Simulation summary

- (201) B20 RhSn surface: r2SCAN surface energy 1.19 J/m²
- Zr₃GaO (space group Pnma): r2SCAN+rVV10 density 7.06 g/cm³, energy above competing phases 48 meV/atom, cohesive energy 6.26 eV/atom, states at Fermi level 0.51 per eV per atom
- α-LiSiON: r2SCAN shear modulus 90 GPa, Young's modulus 213 GPa
- Mo₂O₃ (space group P4/mbm): r2SCAN volume 13.4 Å³ per atom
- (010) Y₃Sn₄ surface (space group Cmcm): r2SCAN surface energy 0.80 J/m²
- Zr₃O (space group R3̄c): r2SCAN+rVV10 shear modulus 66 GPa, Young's modulus 172 GPa
- TaGa (space group Cmcm): r2SCAN+rVV10 density 12.98 g/cm³, energy above competing phases 52 meV/atom, cohesive energy 5.97 eV/atom, states at Fermi level 0.21 per eV per atom
- Li₂NiOF₂ (space group I4/mmm): HSE06 computed least direct gap 4.70 eV
- chalcopyrite MgSiAs2 (space group I-42d): r2SCAN+rVV10 binding energy of a hydrogen-like donor 42.4 meV, orbital radius of a hydrogen-like donor 15.8 Å, static permittivity that screens a point charge 10.8
- Hf₄ZrN₆ (space group Cmcm): r2SCAN bulk modulus 242 GPa
- Ga3AlP4 (space group P-43m), Sn on Al's site: a hydrogen-like model (on r2SCAN's band mass) (remark: a hydrogen-like estimate) defect's donor level by HSE06, below the conduction-band bottom 0.04 eV, defect's deepest level by HSE06, from the nearer band edge 0.04 eV
- ordered BeSnAs₁.₅P₀.₅ (space group C2): HSE06 computed least direct gap 1.51 eV
- chalcopyrite ZnGeP₂: HSE06 energy of the cheapest swap of two unlike atoms 1.13 eV
- (112) Sr₅Au₂O₈ surface (space group I4/mmm): r2SCAN+rVV10 surface energy 1.14 J/m²
- BaGaN (space group Cmcm): r2SCAN magnetic moment 0.00 μB per atom
- Mg2CdTe3 (space group Cc), (010) surface: r2SCAN (remark: on (010), next to Cd and Te) barrier to splitting adsorbed H2 in r2SCAN 1.49 eV, barrier to splitting gaseous H2 in r2SCAN 1.4 eV, energy of H2's fragments side by side in r2SCAN 1.29 eV, transition-state energy for splitting H2 in r2SCAN 1.40 eV
- LiSnF5 (space group C2/c): HSE06 computed least direct gap 6.89 eV
- (001) Sr₂Cu₃O₅ surface (space group Cmmm): r2SCAN surface energy 1.03 J/m²
- (011̄2) ordered W₀.₈₇₅Mo₀.₁₂₅ surface (space group R3̄m), slab: large: BEEF-vdW, on RPBE's structures adsorption energy of H2O by BEEF-vdW -0.51 eV, adsorption energy of NH3 by BEEF-vdW -0.93 eV, adsorption energy of H2O less that of NH3 by BEEF-vdW 0.42 eV
- RhHf₇(P₂O₇)₈ (space group P1): r2SCAN shear modulus 36 GPa, Young's modulus 75 GPa
- BaCrP2O7 (space group P-1): r2SCAN+U largest atomic moment 3.13 μB, magnetisation 0.00 T, lead of parallel spins over the best other order -1 meV per magnetic atom
- (001) Hg₂SnSe₄ surface (space group I4̄): r2SCAN+rVV10 adsorption energy of whole H2 in the try's functional -0.07 eV
- Sc₃Ni₂Ir (space group P4/mmm): r2SCAN+rVV10 volume 15.8 Å³ per atom
- Y3In5 (space group Cmcm): r2SCAN+rVV10 bulk modulus 66 GPa
- Sr3Zn2Ga (space group C2/c), (130) surface: r2SCAN surface energy 0.55 J/m²
- stannite Cu₂HgGeTe₄ (space group I4̄2m): r2SCAN+rVV10 volume 28.2 Å³ per atom
- Ti4Ga2AlGe5 (space group I-4m2): r2SCAN volume 15.9 Å³ per atom
- Hf3ZrN4 (space group R-3m): r2SCAN bulk modulus 276 GPa
- Ca₃Ta₂O₈ (space group I4₁/a): r2SCAN magnetic moment 0.00 μB per atom
- (001) Sc₂Rh surface (space group I4/mmm): r2SCAN surface energy 1.00 J/m²
- Ta5W4 (space group I4/mmm): r2SCAN shear modulus 73 GPa, Young's modulus 200 GPa
- Fe₃Ni₁₃ (space group P4/mmm): r2SCAN magnetic moment 1.16 μB per atom